We ran r²SCAN on La2O2P2RhRu in P-4m2, no. 115 and found that its plasma energy is 2.78 eV, its Fermi-surface rms average of v_F is 5.88 ×10⁵ m/s, its λ × ρ_0 is 37.4 ×10⁻¹⁶ Ω m², its lowest Drude plasma frequency is 0.29 eV, its max. plasma freq. is 3.39 eV and its best-axis ρλ is 25.1 ×10⁻¹⁶ Ω m².